{"formula": "TaNbCS2", "sg": "P3m1", "xc": "r²SCAN+rVV10", "relaxation strain of the exfoliated layer [%]": 0.0, "interlayer d-spacing of the bulk [Å]": 8.63, "minimum interlayer atom–atom distance [Å]": 3.58}
{"formula": "gallium nitride", "case": "Mn–H complex (Mn_{Ga}–Hᵢ)", "xc": "HSE06", "complex binding energy for (Mn_{Ga}–Hᵢ)•• formed from Mn_{Ga}• + Hᵢ• (isolated defects minus complex) [eV]": -0.05, "complex binding energy for (Mn_{Ga}–Hᵢ)• formed from Mn_{Ga}× + Hᵢ• (isolated defects minus complex) [eV]": 0.58, "complex binding energy for (Mn_{Ga}–Hᵢ)× formed from Mn_{Ga}′ + Hᵢ• (isolated defects minus complex) [eV]": 1.10}
{"formula": "magnesium sesquicarbide", "sg": "C2/m", "case": "neutral missing C atom (v_{C}), 4i site at (0.2, 0, 0.24), C-rich conditions", "xc": "r2SCAN", "ΔE_f [eV]": 2.42}
{"formula": "Nb₂Si (niobium silicide)", "sg": "Pnma", "case": "(001)-oriented surface, top layer Nb, then Si", "xc": "r2SCAN", "average surface stress (f_xx + f_yy)/2 (positive in tension) [N/m]": 0.5}
{"formula": "CaReO4Cl·2H2O", "sg": "Cmcm", "case": "(110) surface, ending in O over Cl, from the bulk band edges", "xc": "r2SCAN", "valence band maximum below the vacuum level [eV]": 7.85}
{"formula": "Sc6Ir7Al16", "sg": "Fm-3m", "case": "(100) surface, ending in 4 Al over Sc and, on the other side, ending in 4 Al over Sc4Ir3", "xc": "r2SCAN", "mean surface energy γ [J m⁻²]": 1.87, "average isotropic surface stress (positive = tensile) [N/m]": 1.0}
{"formula": "Ba₂CrNbO₆ (barium chromium niobium oxide)", "sg": "P6₃/mmc", "xc": "r²SCAN+U", "distance to the convex hull [meV/atom]": 0.0, "theoretical density [g/cm3]": 6.35}
{"formula": "Ba₃GdInS₆ (barium gadolinium indium sulfide)", "sg": "R3̄c", "case": "(112̄0)-oriented surface, top layer 2 Ba, then 2 S", "xc": "r²SCAN+rVV10", "surface energy per unit area [J m⁻²]": 0.64}
{"formula": "lithium triniobate(001)", "sg": "P2₁/c", "case": "top layer O, then O", "xc": "r2SCAN", "Δz of surface O (positive away from the slab center) [Å]": 0.01}
{"formula": "BiInS₂ (bismuth indium sulfide)", "sg": "R3̄m", "case": "(011̄2)-oriented surface, top layer S, then BiIn", "xc": "r²SCAN+rVV10", "work function Φ [eV]": 4.61}
{"formula": "AlBCu₂S₄", "sg": "I4̄", "case": "Gd-for-Cu substitution (Gd_{Cu}), Wyckoff position 2c at (0, 0.5, 0.25)", "xc": "r²SCAN with HSE06 band edges", "E_ZPL (hole capture, initial charge +1) [eV]": 1.68, "lattice relaxation energy for hole capture by the +1 charge state [eV]": 0.11, "PL band maximum ħω_max for radiative capture of a VBM hole in charge state +1 [eV]": 1.58, "emission linewidth at room temperature for hole capture by the +1 charge state [eV]": 0.17}
{"formula": "magnesium thioaluminate(010)", "sg": "Pnma", "case": "top layer a half-occupied layer of AlS₂, then MgAlS₂, from the bulk band edges", "xc": "HSE06", "valence band maximum below the vacuum level [eV]": 7.70}
{"formula": "Ta₂Pt₃Se₈ (tantalum platinum selenide)", "sg": "Pbam", "case": "Br-for-Se substitution (Br_{Se}), Wyckoff site 4h, x = 0.07, y = 0.37, z = 0.5", "xc": "r²SCAN with HSE06 band edges", "remark": "further charges may be stable", "no. of unpaired electrons for defect charge +1": 0.00, "no. of unpaired electrons for defect charge 0": 1}
{"formula": "calcium ferrite-type magnesium aluminate", "sg": "Pnma", "case": "missing Al atom (v_{Al}), Wyckoff position 4c at (0.06, 0.25, 0.38)", "xc": "r²SCAN with HSE06 band edges", "remark": "further charges may be stable", "ε(2-/3-) − E_v [eV]": 2.94, "E_c − ε(2-/3-) [eV]": 4.19}
{"formula": "barium yttrium oxide(001)", "sg": "Pnma", "case": "top layer O, then O and Ba, from the bulk band edges", "xc": "r2SCAN", "valence band maximum below the vacuum level [eV]": 5.09}
{"formula": "B₂InO₆Y(0001)", "sg": "R3̄", "case": "top layer a half-occupied layer of In, then BO₃, from the bulk band edges", "xc": "r2SCAN", "valence band maximum below the vacuum level [eV]": 6.57}
{"formula": "MnAl₂Si (manganese aluminum silicide)", "sg": "P6₃/mmc", "case": "(0001)-oriented surface, top layer Al, then MnSi", "xc": "r2SCAN", "average surface stress (f_xx + f_yy)/2 (positive in tension) [N/m]": 0.4}
{"formula": "AlAsCdSe(112̄0)", "sg": "R3m", "case": "top layer AlAsCdSe, then AlAsCdSe", "xc": "r²SCAN+rVV10", "surface energy per unit area [J m⁻²]": 0.66}
{"formula": "GeO₆Si₂", "sg": "C2/c", "case": "Ge-on-Si antisite (Ge_{Si}), under the most favorable growth conditions for the defect", "xc": "r²SCAN with HSE06 band edges", "remark": "further charges may be stable", "E_form (E_F at midgap) [eV]": 0.43}
{"formula": "Al2Si2O7", "sg": "C2/c", "case": "(110) surface, ending in O (out of SiO) over Si (out of SiO) and O", "xc": "r2SCAN", "energy of occupied surface states above the valence band maximum [eV]": 1.14, "lowest empty surface level below the bottom of the conduction band [eV]": 0.44, "average surface stress (f_xx + f_yy)/2 (positive in tension) [N/m]": 0.8}
{"formula": "indium monosulfide(0001)", "sg": "R3m", "case": "top layer S, then In, from the bulk band edges", "xc": "r²SCAN+rVV10", "E_vac − E_CBM [eV]": 4.80}
{"formula": "GaAlN₂ (gallium aluminum nitride)", "sg": "P3m1", "case": "Si-for-Ga substitution (Si_{Ga}), under the most favorable growth conditions for the defect", "xc": "r²SCAN with HSE06 band edges", "E_form (E_F at midgap) [eV]": -0.44}
{"formula": "B₆Ba₆O₁₈SrZr", "sg": "R3̄", "case": "hole trapped by its own lattice distortion", "xc": "r2SCAN", "trapping energy E_trap [eV]": 0.92, "height of the level above the top of the valence band [eV]": 2.25, "strain energy of the distorted lattice [eV]": 1.33}
{"formula": "germanium nitride", "sg": "P31c", "case": "O-for-N substitution (O_{N}), 6c position, (x, y, z) = (0.0, 0.68, 0.04), μ_i fixed by equilibrium with the crystal's decomposition products", "xc": "r²SCAN with HSE06 band edges", "E_form (E_F at midgap) [eV]": 0.61}